First-principles data

We ran r2SCAN with independent particles and HSE06's gap, at long wavelengths on TlAsF6 (R-3, no. 148) (gap: HSE06, wavelength: 589, thickness: 500) and found that its long-wave refractive index by independent particles is 1.58 and its long-wave birefringence by independent particles is 0.009. We ran r2SCAN with independent particles and HSE06's gap, at long wavelengths on BiScKr2F6 (Fm-3m, no. 225) (gap: HSE06, wavelength: 193, thickness: 500) and found that its long-wave refractive index by independent particles is 1.67 and its long-wave birefringence by independent particles is 0.000. When Na3Ga3S4 (C2/m, no. 12) (gap: HSE06, wavelength: 1550, thickness: 500) is calculated with r2SCAN with independent particles and HSE06's gap, at long wavelengths, the long-wave refractive index by independent particles is 2.39 and the long-wave birefringence by independent particles is 0.271. We ran r2SCAN with independent particles and G0W0's gap, at long wavelengths on Hg8Sb3O4F15 (P-1, no. 2) (gap: G0W0, wavelength: 589, thickness: 500) and found that its long-wave refractive index by independent particles is 1.81 and its long-wave birefringence by independent particles is 0.236.